Calculated properties

| formula | space group | system | method | remark | defect formation enthalpy ΔHf [eV] |
|---|---|---|---|---|---|
| rhombohedral K3Cu3As2 | R-3m, rhombohedral | neutral K vacancy (18-fold site), 32-atom supercell, elemental reference states | PET-OMat-S (machine-learned potential) | - | 0.95 |
| cubic RuSn | Pm-3m, cubic | neutral Sn vacancy, supercell of 32 atoms, under tin-rich conditions | MS-PBEl | doubtful: it includes the strain energy of another functional's geometry | 1.62 |
| haydeeite (MgH6Cu3O6Cl2) | - | neutral Mg-on-Cu antisite, 36-atom supercell, elemental reference states | MACE-MPA-0 (machine-learned potential) | - | -4.45 |
| Ti7CuAl6 | P2/m | neutral Al vacancy (site 3 of 3), 28-atom cell, from the pure elements | SevenNet-l3i5 (machine-learned potential) | - | 2.38 |
| orthorhombic Ca5Au2Sn | Fmmm, orthorhombic | neutral Sn vacancy, 32-atom supercell, elemental reference states | PBEsol | - | 2.18 |
| trigonal La3PSe2 | P-3m1, trigonal | neutral N interstitial, 24-atom supercell, elemental reference states | HSE06 | doubtful: it includes the strain energy of another functional's geometry | -0.78 |
| trigonal Mg3Cd3STe5 | P3m1, trigonal | neutral Cd vacancy (next to 3 S and 1 Te), 48-atom supercell, elemental reference states | r2SCAN+D4 | - | 3.61 |
| tetragonal YAuGa6 | P4/mmm, tetragonal | neutral C interstitial, 32-atom supercell, elemental reference states | PET-OMat-S (machine-learned potential) | - | 5.09 |
| tetragonal Cs2TcCl4I2 | I4/mmm, tetragonal | neutral Cs vacancy, 36-atom supercell, elemental reference states | MS1 | doubtful: it includes the strain energy of another functional's geometry | 3.96 |
| cubic YZrZn4 | F-43m, cubic | neutral Y vacancy, 24-atom supercell, elemental reference states | r2SCAN | - | 1.84 |
| hexagonal TeO3 | P6322, hexagonal | neutral H interstitial, supercell of 48 atoms, under oxygen-rich conditions | HSE06 | doubtful: it includes the strain energy of another functional's geometry | -0.90 |
| K3Nb2BiO9 | P-3m1 | neutral K vacancy (site 2 of 2), 30-atom cell, from the pure elements | PBEsol | - | 4.54 |
| monoclinic CdZn7S7Se | Pm, monoclinic | neutral native S interstitial, 32-atom supercell, elemental reference states | PBEsol | - | 1.88 |
| monoclinic GaAlPSb | P2/m, monoclinic | neutral Ga-on-P antisite, 32-atom supercell, elemental reference states | PBEsol | - | 0.74 |
| La3Au2Ag3 | P-62m | neutral O interstitial, 24-atom cell, from the pure elements | r2SCAN | - | -4.61 |
| YSc3In2N6 | P2/m | neutral N vacancy (next to 4 In and 2 Sc), 24-atom cell, from the pure elements | SevenNet-0 (machine-learned potential) | - | 1.87 |
| Zr3Pt4Si4 | Immm | neutral Pt interstitial, 33-atom cell, from the pure elements | PBEsol | - | 2.34 |
| ScIn2N3 | Immm | neutral Sc vacancy, 30-atom cell, from the pure elements | r2SCAN | - | 9.27 |
| Sr2PtZn7 | P-4m2 | neutral Pt-on-Zn antisite (site 1 of 5), 30-atom cell, from the pure elements | r2SCAN | - | -1.19 |
| In5Ga3P4As4 | R3m | neutral P vacancy (site 2 of 4), 48-atom cell, from the pure elements | r2SCAN | - | 3.11 |
| cubic K3CrH6 | Fm-3m, cubic | neutral K vacancy (6-fold site), 40-atom supercell, elemental reference states | PBEsol | - | 2.15 |
| tetragonal MgAgZn2Se4 | I-42m, tetragonal | neutral Ar interstitial, 32-atom supercell, elemental reference states | HSE06 | doubtful: it includes the strain energy of another functional's geometry | 0.57 |
| monoclinic Ge3Si5C6 | Cm, monoclinic | neutral Ge vacancy (next to 3 C), 42-atom supercell, elemental reference states | HSE06 | doubtful: it includes the strain energy of another functional's geometry | 2.91 |
| rhombohedral Fe5Al2 | R-3m, rhombohedral | neutral Fe vacancy (site 2 of 3), supercell of 28 atoms, under iron-rich conditions | PET-OMat-S (machine-learned potential) | - | 1.68 |
| tetragonal MgLa9Sn2 | P4/mmm, tetragonal | neutral Mg-on-La antisite (site 2 of 4), 24-atom supercell, elemental reference states | PBEsol | - | 0.53 |
| LaPd4Ag2 | I4/mmm | neutral Ag vacancy, 28-atom cell, from the pure elements | SOGGA | doubtful: it includes the strain energy of another functional's geometry | 2.00 |
| triclinic Re3P4 | P-1, triclinic | neutral P vacancy (next to 1 P and 4 Re), supercell of 35 atoms, under rhenium-rich conditions | TM | doubtful: it includes the strain energy of another functional's geometry | 3.04 |
| triclinic GeSi2C2Sn | P1, triclinic | neutral Sn-on-Ge antisite, 24-atom supercell, elemental reference states | PBEsol | - | 1.56 |
| La4CuZn | P4/mmm | neutral Cu-on-Zn antisite, 24-atom cell, from the pure elements | HSE06 | doubtful: it includes the strain energy of another functional's geometry | 0.46 |
| tetragonal GaN | P42/mnm, tetragonal | neutral N vacancy, supercell of 32 atoms, under gallium-rich conditions | r2SCAN+rVV10 | - | 3.05 |
| hexagonal SrAuAs | P63/mmc, hexagonal | neutral As vacancy, 24-atom supercell, elemental reference states | PET-OMat-S+D3(BJ) (machine-learned potential) | - | 2.33 |
| SnGe11 | Pmm2 | neutral Sn-on-Ge antisite (site 5 of 7), 24-atom cell, Ge-rich | PBEsol | - | -0.03 |